crystal, space group, system, functional, remark, formation enthalpy [eV atom⁻¹], measured
Ta₃NbS₈, -, two-dimensional (2D) nanosheet, DFT (LDA), doubtful: it includes the strain energy of another functional's geometry, -1.16, -
Nb₈Ni₂SnSi, P422, -, PW91, doubtful: it includes the strain energy of another functional's geometry, -0.14, -
TlSe, P63/mmc, -, DFT-PBE, -, -0.22, "TlSe (tetragonal, I4/mcm): formation enthalpy -61.1 kJ/mol (298 K)"
LiAgO, I4/mmm, -, revPBE+D3(BJ), doubtful: it includes the strain energy of another functional's geometry, -1.02, -
hafnon (hafnium orthosilicate), -, -, DFT-PBE, -, -3.20, "formation enthalpy -2050.6 kJ/mol (hafnon (zircon structure), 298 K, drop solution calorimetry)"
In4P3N, P-43m, -, PBE+D3(BJ), doubtful: it includes the strain energy of another functional's geometry, -0.06, -
La₃Ac, Pm3̄m, -, DFT-r2SCAN, -, 0.01, -
Co₂NiSi₆, I4/mmm, -, DFT-PBE, -, -0.46, -
Hf₃CN₂, Immm, -, MACE-MPA-0 (machine-learned potential), -, -1.62, -
BaSr₂Ti₃O₉, P3̄m1, -, DFT-r2SCAN, -, -3.44, -
Ga₄Al₂As₃P₃, P1, -, MS2, doubtful: it includes the strain energy of another functional's geometry, -0.46, -
Al₃GaO₆, R3, -, SevenNet-l3i5 (machine-learned potential), -, -2.71, -
Hf4Al2CN, P-3m1, -, DFT-PBEsol, -, -0.97, -
InGaSbP, I2₁2₁2₁, -, PET-MAD-S 1.6 (machine-learned potential), -, -0.28, -
quicklime (CaO), -, -, PBE+D3(BJ), -, -3.25, formation enthalpy -151.9 kcal/mol (cubic)
Si6CSn5, Cm, -, DFT-r2SCAN, doubtful: it includes the strain energy of another functional's geometry, 0.35, -